First-principles data

PBE gives Ta incorporated on the W sublattice in WMoTe₄ [P2₁/m] (site fraction 1/4) (remark: doubtful: it includes the strain energy of another functional's geometry) a substitution energy of -0.87 eV.

PBE gives Te substituting for Sb (next to 3 Al and 1 In) in In4AlP3Sb2 [Cm] (1 in 6) (remark: doubtful: it includes the strain energy of another functional's geometry) a substitution energy of 0.08 eV.

PBE+D3(BJ) gives Sc incorporated on the Mo sublattice in WMoS₂Se₂ [P3m1] (site fraction 1/4) a substitution energy of 0.31 eV.

MACE-MPA-0 (machine-learned potential) gives Zn incorporated on the Ni sublattice in NiCuAl [P3m1] (site fraction 1/9) a substitution energy of 0.01 eV.

PBEsol gives Sb incorporated on the Si sublattice (site 4 of 4) in ZrTiSi₄ [Amm2] (site fraction 1/20) a substitution energy of 1.23 eV.

PBE predicts that Zr incorporated on the Nb sublattice in TaNbO₅ [Pm] (site fraction 1/4) has a substitution energy of -0.17 eV.

r2SCAN+rVV10 gives Cl incorporated on the O sublattice (site 3 of 4) in LuScSi₂O₇ [C2] (site fraction 1/21) (remark: doubtful: it includes the strain energy of another functional's geometry) a substitution energy of 5.06 eV.

vdW-DF2 predicts that Cu substituting for Fe in FeI2 [P-3m1] (1 in 8) (remark: doubtful: it includes the strain energy of another functional's geometry) has a substitution energy of 0.00 eV.

PBE predicts that Ta incorporated on the Zr sublattice in HfZrNbN₃ [C2] (site fraction 1/5) has a substitution energy of 1.64 eV.

rev-vdW-DF2 predicts that As incorporated on the Se sublattice (next to 3 Hf) in HfTaSe₄ [P3̄m1] (site fraction 1/16) has a substitution energy of 1.69 eV.

PBE gives Ta incorporated on the Sc sublattice in B2 ScAl [Pm3̄m] (site fraction 1/16) (remark: doubtful: it includes the strain energy of another functional's geometry) a substitution energy of 1.50 eV.

PBE+rVV10L gives Al incorporated on the Si sublattice (site 2 of 2) in palladium silicide (Pd₂Si) [P31m] (site fraction 1/9) (remark: doubtful: it includes the strain energy of another functional's geometry) a substitution energy of 0.07 eV.

MACE-MPA-0+D3(BJ) (machine-learned potential) gives Sn incorporated on the Ga sublattice in Sc₂InGaO₆ [R3] (site fraction 1/4) a substitution energy of 0.49 eV.

PBE gives Al incorporated on the Sn sublattice in ilmenite zinc metastannate (site fraction 1/8) a substitution energy of -1.49 eV.

PBEsol gives Nb incorporated on the Ti sublattice in HfTiC₂ [R3̄m] (site fraction 1/7) (remark: doubtful: it includes the strain energy of another functional's geometry) a substitution energy of 0.12 eV.

PBEsol gives Sn substituting for In in InS [Pnnm] (1 in 16) (remark: doubtful: it relaxed to a cell whose proportions differ from the given one's by over 8%) a substitution energy of 0.54 eV.